Computed values

r2SCAN+rVV10 on r2SCAN geometries predicts that interstitial La in amorphous MgAl2O4 (Fermi level at mid-gap) (remark: not checked against measurements; a learned potential made the glass) has a most stable charge state of 3 e.

HSE06 on r2SCAN geometries gives interstitial Li at the perfect screw dislocation in InP (F-43m) (Burgers vector 1/2⟨110⟩, line along ⟨110⟩, core structure: glide set, reconstructed with a double period, one defect per 16.7 Å of line) (remark: not checked against measurements) a ground-state charge of the core-segregated defect with E_F at the middle of the band gap of 1 e, a lowest-formation-energy charge state in the bulk crystal, E_F at midgap of 1 e and a charge transition level ε(+1/-1) at the dislocation core, relative to the bulk VBM of 1.05 eV.

r2SCAN+rVV10 on r2SCAN geometries predicts that iridium interstitial in hydrogenated SiCN glass, 21 at.% hydrogen (Fermi level at mid-gap) (remark: not checked against measurements; the glass is a bond-switching model; the guest binds to a flaw of the glass in some cells) has a most stable charge state of 1 e.

r2SCAN+rVV10 on r2SCAN geometries predicts that interstitial W in amorphous Al3O3N (Fermi level at mid-gap) (remark: not checked against measurements; a learned potential made the glass; a higher charge may be more stable) has a most stable charge state of 3 e.

HSE06 on r2SCAN geometries predicts that Cu on Ga's site at the Ga core of the 30° Shockley partial in GaSb (F-43m) (Burgers vector 1/6⟨112⟩, line along ⟨110⟩, glide plane (111), core structure: glide set, with its core atoms paired along the line, one defect per 17.3 Å of line) (remark: not checked against measurements; an electronic state is unsure) has a ground-state charge of the core-segregated defect with E_F at the middle of the band gap of 0.00 e, a lowest-formation-energy charge state in the bulk crystal, E_F at midgap of -2 e, a charge transition level ε(0/-2) at the dislocation core, relative to the bulk VBM of 0.53 eV, an ε(0/-1) − E_VBM in the bulk of 0.07 eV and an ε(-1/-2) − E_VBM in the bulk of 0.18 eV.

HSE06 on r2SCAN geometries gives an extra Co atom in amorphous Sc2O3 (Fermi level at mid-gap) (remark: not checked against measurements; a learned potential made the glass) a most stable charge state of 2 e.

HSE06 on r2SCAN geometries predicts that interstitial Ni in amorphous La2Hf2O7 (Fermi level at mid-gap) (remark: not checked against measurements; a learned potential made the glass) has a most stable charge state of 2 e.

DFT-r2SCAN predicts that an extra Rb atom in porous organosilicate glass (SiCOH) with two methyl groups to three Si (Fermi level at mid-gap) (remark: not checked against measurements; the glass is a bond-switching model) has a most stable charge state of 1 e.

r2SCAN+rVV10 on r2SCAN geometries predicts that interstitial Sc in amorphous La2O3 (Fermi level at mid-gap) (remark: not checked against measurements; a learned potential made the glass) has a most stable charge state of 3 e.

HSE06 on r2SCAN geometries predicts that interstitial Li in amorphous TiSi2O6 (Fermi level at mid-gap) (remark: not checked against measurements; a learned potential made the glass) has a most stable charge state of 1 e.

HSE06 on r2SCAN geometries gives interstitial O at the perfect basal screw dislocation in AlN (P63mc) (Burgers vector 1/3⟨11-20⟩, line along ⟨11-20⟩, core structure: shuffle set, in the middle of a six-membered ring, one defect per 12.4 Å of line) (remark: not checked against measurements) a ground-state charge of the core-segregated defect with E_F at the middle of the band gap of 0.00 e, a lowest-formation-energy charge state in the bulk crystal, E_F at midgap of 0.00 e, a charge transition level ε(+1/0) at the dislocation core, relative to the bulk VBM of 1.79 eV, a charge transition level ε(0/-2) at the dislocation core, relative to the bulk VBM of 4.58 eV, an ε(+3/+2) − E_VBM in the bulk of 0.24 eV and an ε(+2/+1) − E_VBM in the bulk of 1.69 eV.

HSE06 on r2SCAN geometries predicts that Si substituting for C at an a-type threading edge dislocation (TED) in carborundum (SiC) (P63mc) (4H polytype, Burgers vector 1/3⟨11-20⟩, line along [0001], glide plane (1-100), lowest core structure found, one defect per 10.1 Å of line) (remark: not checked against measurements) has a ground-state charge of the core-segregated defect with E_F at the middle of the band gap of 0.00 e, a lowest-formation-energy charge state in the bulk crystal, E_F at midgap of 0.00 e, a charge transition level ε(+1/0) at the dislocation core, relative to the bulk VBM of 1.25 eV, a charge transition level ε(0/-1) at the dislocation core, relative to the bulk VBM of 1.73 eV and an ε(+1/0) − E_VBM in the bulk of 0.26 eV.

HSE06 on r2SCAN geometries gives Zr on Si's site at the 30° Shockley partial in Si (Fd-3m) (Burgers vector 1/6⟨112⟩, line along ⟨110⟩, glide plane (111), core structure: glide set, with its core atoms paired along the line, one defect per 15.4 Å of line) (remark: not checked against measurements) a ground-state charge of the core-segregated defect with E_F at the middle of the band gap of 0.00 e and a lowest-formation-energy charge state in the bulk crystal, E_F at midgap of 0.00 e.

r2SCAN+rVV10 on r2SCAN geometries predicts that an extra La atom in densified amorphous SiO2 (Fermi level at mid-gap) (remark: not checked against measurements; the glass is a bond-switching model) has a most stable charge state of 1 e.

r2SCAN+rVV10 on r2SCAN geometries gives an isolated Ir atom dissolved in compacted a-SiO2 (Fermi level at mid-gap) (remark: not checked against measurements; the glass is a bond-switching model) a most stable charge state of 0.00 e.

r2SCAN+rVV10 on r2SCAN geometries predicts that interstitial Rh in amorphous Zn2SiO4 (Fermi level at mid-gap) (remark: not checked against measurements; a learned potential made the glass) has a most stable charge state of 1 e.

DFT-r2SCAN predicts that interstitial Y in amorphous HfO2 (Fermi level at mid-gap) (remark: not checked against measurements; a learned potential made the glass) has a most stable charge state of 3 e.

HSE06 on r2SCAN geometries gives Ga-site Al in the core of the 30° Ga-core Shockley partial in gallium monoarsenide (GaAs) (F-43m) (Burgers vector 1/6⟨112⟩, line along ⟨110⟩, glide plane (111), core structure: glide set, with its core atoms paired along the line, one defect per 16.0 Å of line) (remark: not checked against measurements) a ground-state charge of the core-segregated defect with E_F at the middle of the band gap of 0.00 e and a lowest-formation-energy charge state in the bulk crystal, E_F at midgap of 0.00 e.

PBEsol on r2SCAN geometries predicts that an interstitial metal atom, Be, in a-SiN:H with hydrogen concentration of 20 at.% (Fermi level at mid-gap) (remark: not checked against measurements; the glass is a bond-switching model; no lower charge was tried; the guest binds to a flaw of the glass in some cells; this method may prefer other sites) has a most stable charge state of 0.00 e.